Sr3Ca3V4O14 [Cmmm] / GGA-PBEsol / ΔEf: -2.9 eV atom⁻¹
Co6PdNi intermetallic [P3m1, no. 156] / HSE06 (remark: doubtful: it includes the strain energy of another functional's geometry) / ΔEf: 0.0 eV atom⁻¹
V3Ni2 intermetallic [I4/mmm, no. 139] / GGA-PBEsol / ΔEf: -0.2 eV atom⁻¹
Zr6MoRh [I4/mmm] / GGA-PBEsol / ΔEf: -0.2 eV atom⁻¹
ordered PbS0.2Te0.2Se0.6 [Imm2, no. 44] / BLYP / ΔEf: -0.6 eV atom⁻¹
Bi4 O3 S1 Te2 [C222, no. 21] / HSE06 (remark: doubtful: it includes the strain energy of another functional's geometry) / ΔEf: -0.6 eV atom⁻¹
HfZr2Ti3Sn3 [Amm2] / HSE06 (remark: doubtful: it includes the strain energy of another functional's geometry) / ΔEf: -0.5 eV atom⁻¹
Co3Ni4 intermetallic [I4/mmm, no. 139] / r²SCAN / ΔEf: 0.0 eV atom⁻¹